{"formula": "orthorhombic SrPd5Ge3 (strontium palladium germanide)", "sg": "Cmcm", "xc": "r2SCAN", "spectral reflectance R(λ) at 450 nm [%]": 51, "spectral reflectance R(λ) at 550 nm [%]": 56, "spectral reflectance R(λ) at 633 nm [%]": 57, "spectral reflectance R(λ) at 650 nm [%]": 58}
{"formula": "NbCuIn2", "sg": "P4/mmm", "xc": "r2SCAN", "CIELAB lightness": 73, "CIELAB red-green coordinate a*": -1, "b* coordinate in CIELAB colour space": -1, "C* value in CIELAB color space": 1}
{"formula": "monoclinic Y3Ni2Zn4 intermetallic", "sg": "C2/m", "xc": "r2SCAN", "elastic constant C46 [GPa]": -3.7}
{"formula": "cubic calcium iron hydride (Ca2FeH6)", "sg": "Fm-3m", "xc": "r2SCAN", "heat of formation [eV/atom]": -0.61}
{"formula": "La2Pd4Al3Sn", "sg": "P-4m2", "xc": "r2SCAN", "D(E_F) [per eV per atom]": 0.60}
{"formula": "C8H5F", "sg": "P21", "xc": "r2SCAN+rVV10", "theoretical E_gap [eV]": 3.76}
{"formula": "orthorhombic Sc3Zr2Ag3 intermetallic", "sg": "Immm", "xc": "r2SCAN", "electric field gradient V_zz at Zr [×10²¹ V/m²]": 8.61, "asymmetry parameter of the electric field gradient at Zr": 0.20, "magnitude of the Zr quadrupole coupling constant [MHz]": 36.6, "highest pure quadrupole resonance frequency of zirconium [MHz]": 10.9}
{"formula": "monoclinic CeHg2I8 (cerium mercury iodide)", "sg": "C2/m", "xc": "r2SCAN+rVV10", "barycentre of the filled part of the I 5p band referenced to the valence band edge E_v [eV]": -1.59}